First-principles data

crystal	method	surface energy γ [J m-2]	surface-clearing potential [eV]	mean surface stress [N/m]	distance from a phase boundary [eV]
germanium in silicon (001) strained by +3.5% and exposed to arsenic at Δμ = −0.38 eV	r2SCAN	0.925	-0.894	2.03	0.43